Computed values

Compound, Symmetry, System, Method, Remark, Result
4Hb-TaS2, -, -, LDA+U, -, "near-Fermi-level density of states (DOS, window half-width ≈ 0.4 eV) 0.507 states/eV per atom"
Ba4Cu3O6Se, Im-3m, "neutral O vacancy (V_O), simulation box of 28 atoms", AM05, -, "near-Fermi-level density of states (DOS, window half-width ≈ 0.4 eV) 0.215 states/eV per atom"
La2Cu2P3, P-1, "Sb substituting for P (8-fold site), 1 in 12", PBEsol, -, "near-Fermi-level density of states (DOS, window half-width ≈ 0.4 eV) 0.183 states/eV per atom"
Ba2La4Sb3O2, I4/mmm, -, r²SCAN, -, "near-Fermi-level density of states (DOS, window half-width ≈ 0.4 eV) 0.400 states/eV per atom"
CaMg2Au2, I4/mmm, "substitutional In on the Mg site (In_Mg), 1 of 10 replaced", HSE12s, -, "near-Fermi-level density of states (DOS, window half-width ≈ 0.4 eV) 0.382 states/eV per atom"
NbW2Mo5, I4/mmm, "neutral Mo vacancy (V_Mo) (next to 8 Mo), simulation box of 32 atoms", HSE06, -, "near-Fermi-level density of states (DOS, window half-width ≈ 0.4 eV) 0.481 states/eV per atom"
Si8Ge5Sn3, P1, -, LDA, -, "near-Fermi-level density of states (DOS, window half-width ≈ 0.4 eV) 0.101 states/eV per atom"
Hf4CuP, P4/mcc, "substitutional Ni on the Cu site (Ni_Cu), 1 of 4 replaced", r²SCAN, -, "near-Fermi-level density of states (DOS, window half-width ≈ 0.4 eV) 0.777 states/eV per atom"
Ir2Si, Pnma, "Co substituting for Ir (site 1 of 2), 1 in 16", optB88-vdW, -, "near-Fermi-level density of states (DOS, window half-width ≈ 0.4 eV) 0.530 states/eV per atom"
NbPd5Ag2, I4/mmm, "substitutional In on the Pd site (In_Pd) (next to 4 Ag, 2 Nb and 6 Pd), 1 of 20 replaced", r²SCAN, -, "near-Fermi-level density of states (DOS, window half-width ≈ 0.4 eV) 0.457 states/eV per atom"
CaLa3Te4, Cmmm, "neutral Ca vacancy (V_Ca), simulation box of 32 atoms", r²SCAN+SOC, -, "near-Fermi-level density of states (DOS, window half-width ≈ 0.4 eV) 0.556 states/eV per atom"
Ag2CuSbS4, I-42m, "substitutional I on the S site (I_S), 1 of 16 replaced", optPBE-vdW, -, "near-Fermi-level density of states (DOS, window half-width ≈ 0.4 eV) 0.342 states/eV per atom"
Cu3Sn, P63/mmc, "substitutional Au on the Sn site (Au_Sn), doped with 16.7% gold", HSE06, -, "near-Fermi-level density of states (DOS, window half-width ≈ 0.4 eV) 0.229 states/eV per atom"
B2 CoGa, Pm-3m, "As substituting for Co, 1 in 16", PBEsol, -, "near-Fermi-level density of states (DOS, window half-width ≈ 0.4 eV) 0.600 states/eV per atom; DOS spin polarization near EF 4.79 %; cell spin magnetic moment 2.498 Bohr magnetons; max. atomic spin moment ms 0.246 Bohr magnetons"
TaPd6Bi, P4/mmm, "neutral Ta vacancy (V_Ta), simulation box of 32 atoms", r²SCAN+SOC, -, "near-Fermi-level density of states (DOS, window half-width ≈ 0.4 eV) 0.418 states/eV per atom"
Au5Cu, P-62m, "substitutional Zn on the Au site (Zn_Au) (next to 9 Au and 3 Cu), 1 of 30 replaced", r²SCAN, "doubtful: the average over energy may be far from the value at the Fermi level itself, and can even change the other way", "near-Fermi-level density of states (DOS, window half-width ≈ 0.4 eV) 0.302 states/eV per atom"
TaMo3Rh2Co2, Fmm2, -, GAM, -, "near-Fermi-level density of states (DOS, window half-width ≈ 0.4 eV) 0.915 states/eV per atom; mixing energy relative to Mo2RhCo and Ta2RhCo in the Pmmm structure -4.770 meV atom⁻¹"
Al7InB2N4As6, Pm, -, TM, -, "near-Fermi-level density of states (DOS, window half-width ≈ 0.4 eV) 0.189 states/eV per atom"
Ni5Al, P-62m, "substitutional Sn on the Al site (Sn_Al), 1 of 6 replaced", r²SCAN+rVV10, -, "near-Fermi-level density of states (DOS, window half-width ≈ 0.4 eV) 1.056 states/eV per atom; DOS spin polarization near EF -55.15 %; cell spin magnetic moment 12.87 Bohr magnetons; max. atomic spin moment ms 0.571 Bohr magnetons"
Co2AlSi, Fm-3m, "substitutional As on the Si site (As_Si), 1 of 8 replaced", HSE06, -, "near-Fermi-level density of states (DOS, window half-width ≈ 0.4 eV) 0.194 states/eV per atom; DOS spin polarization near EF 20.11 %; cell spin magnetic moment 12.23 Bohr magnetons; max. atomic spin moment ms 0.979 Bohr magnetons"
BaPtPd2Ga4, R-3m, -, r²SCAN+SOC, -, "near-Fermi-level density of states (DOS, window half-width ≈ 0.4 eV) 0.344 states/eV per atom"
Ca2IrInN, P4/mmm, "substitutional Rh on the Ir site (Rh_Ir), 1 of 6 replaced", PBEsol, -, "near-Fermi-level density of states (DOS, window half-width ≈ 0.4 eV) 0.447 states/eV per atom"
W2Mo2P5As3, Cm, "neutral P vacancy (V_P) (next to 2 Mo, 1 P and 2 W), simulation box of 36 atoms", r²SCAN, -, "near-Fermi-level density of states (DOS, window half-width ≈ 0.4 eV) 0.336 states/eV per atom"
Ti3RhZn2, P4mm, "Hg substituting for Zn (next to 1 Rh, 9 Ti and 4 Zn), 1 in 8", HISS, -, "near-Fermi-level density of states (DOS, window half-width ≈ 0.4 eV) 0.421 states/eV per atom"
Zr3TaS8, R-3m, -, r²SCAN+SOC, -, "near-Fermi-level density of states (DOS, window half-width ≈ 0.4 eV) 0.306 states/eV per atom"
Zr8Se3S, Imm2, -, PBEsol, "doubtful: the average over energy may be far from the value at the Fermi level itself, and can even change the other way", "near-Fermi-level density of states (DOS, window half-width ≈ 0.4 eV) 0.603 states/eV per atom"
RuCuZn2, C2/m, "neutral Zn antisite on the Cu site (Zn_Cu), simulation box of 36 atoms", PBEsol, -, "near-Fermi-level density of states (DOS, window half-width ≈ 0.4 eV) 0.545 states/eV per atom"
AuBi2Sb, R-3m, "neutral Sb vacancy (V_Sb), simulation box of 28 atoms", HSE06, -, "near-Fermi-level density of states (DOS, window half-width ≈ 0.4 eV) 0.413 states/eV per atom"
TaAg3, P4/mmm, -, r²SCAN, -, "near-Fermi-level density of states (DOS, window half-width ≈ 0.4 eV) 0.550 states/eV per atom"
NiBi2, Pa-3, -, LDA, -, "near-Fermi-level density of states (DOS, window half-width ≈ 0.4 eV) 0.537 states/eV per atom"
HfSi2, C2/c, "substitutional Al on the Hf site (Al_Hf), 1 of 10 replaced", PBEsol, -, "near-Fermi-level density of states (DOS, window half-width ≈ 0.4 eV) 0.283 states/eV per atom"
Hf3STe5, P3m1, "substitutional As on the Te site (As_Te) (site 5 of 5), 1 of 20 replaced", HSE06+D3(BJ), -, "near-Fermi-level density of states (DOS, window half-width ≈ 0.4 eV) 0.142 states/eV per atom"